Computed values

HSE06 on r2SCAN geometries gives an O atom (bonded to 2 In and 1 Ga; 2.53 Å from the defect) at an O vacancy (charge +2; the missing O was bonded to 1 Ga and 2 Zn; nearest metals Zn at 2.0 Å, Zn at 2.0 Å, Ga at 2.6 Å, Ga at 2.9 Å and In at 3.7 Å) in am-InGaZnO4 (remark: such values missed their lab check; a learned potential made the glass; includes a lasting rearrangement of the glass) a quadrupole coupling C_Q of ¹⁷O of 4.84 MHz.